Q: What does PET-OMat-S (machine-learned potential) give for Ni$_{2}$PtCo$_{3}$ [P3m1]?
A: The K$_{0}$ is 192 GPa.

Task: estimate the HSE06 result for HfGeSi$_{2}$O$_{8}$(010) surface [Cmm2] (slab thickness = 9.5 Å).
Answer: average distance from each atom to its closest neighbor 1.770 Å, z$_{max}$ − z$_{min}$ of the slab's atomic positions 8.685 Å and shortest nearest-neighbor distance 1.677 Å

Task: estimate the rev-vdW-DF2 result for $\mathrm{V_{B}}^{0}$ in Cr$_{5}$B$_{2}$Ge [I4/mcm] (32 atoms/cell).
Answer: electronic density of states near the Fermi level (within about 0.4 eV) 1.051 states/eV per atom

Task: estimate the HISS+SOC result for a (001) film of RhPt3In (about 8 Å thick ({110} on the underlying tetragonal axes)).
Answer: calculated bandgap 0.00 eV

Q: What does LDA give for $\mathrm{V_{Hf}}^{0}$ (site 3 of 3) in NbTa$_{3}$Hf$_{3}$C$_{7}$ [P1] (28 atoms/cell)?
A: The electronic density of states near the Fermi level (within about 0.4 eV) is 0.244 states/eV per atom.

Q: What does HSE06 give for the (11-20) surface of Ta2RuNiSi2 [R3m] (4.1 Å film)?
A: The calculated bandgap is 0.23 eV.

Q: What does HSE06 give for a neutral Au-on-Cu antisite in Pd2Au3Cu [C2/m] (36-atom cell, from the pure elements) (remark: doubtful: it includes the strain energy of another functional's geometry)?
A: The E$_{f}$ is 0.31 eV.

Q: What does HSE06 give for $\mathrm{Bi_{Mn}}$ in WZn$_{2}$MnO$_{6}$ [R3] (1/4 substitution) (remark: not the ground state; doubtful: it includes the strain energy of another functional's geometry)?
A: The substitutional energy is 3.75 eV.

Task: estimate the PET-OMAD-S (machine-learned potential) result for Ir2Si [Fm-3m].
Answer: minimum optical phonon frequency ω$_{min}$ at the Γ point (imaginary modes negative) 150.7 cm⁻¹

Q: What does PET-MAD-S 1.6 (machine-learned potential) give for InAu$_{3}$Sc$_{4}$(11$\bar{2}$0) surface [R$\bar{3}$m] (slab thickness = 12.0 Å)?
A: The surface energy per unit area is 1.21 J m-2.

Task: estimate the SevenNet-l3i5 (machine-learned potential) result for Ru$_{6}$Nb$_{2}$TaTi$_{3}$(10$\bar{1}$0) surface [P$\bar{3}$m1] (slab thickness = 3.8 Å).
Answer: surface energy per unit area 2.16 J m-2

Task: estimate the LDA result for a 2D sheet of BiCaBS$_{4}$ [C2/m] (1-layer).
Answer: electron affinity χ 4.04 eV

Task: estimate the r2SCAN result for $\mathrm{In_{Al}}$ (next to 6 Al, 4 Co and 4 Cu) in Al$_{5}$Cu$_{2}$Ni$_{2}$Co [P4mm] (1/20 substitution) (remark: doubtful).
Answer: net spin magnetic moment per cell 3.175 Bohr magnetons

Q: What does PET-OMat-S (machine-learned potential) give for $\mathrm{v_{V}}^{0}$ in Al$_{3}$V$_{2}$ [C2/m] (V-rich limit, 30-atom supercell)?
A: The E$_{f}$ is 2.01 eV.

Q: What does r²SCAN+rVV10 give for the (001) surface of MnTiF6 [Fm-3m] (15.8 Å film)?
A: The IP is 6.73 eV.

Task: estimate the rVV10 result for a sheet of TaCoTe5 [Cmcm] (2 layers).
Answer: calculated bandgap 0.00 eV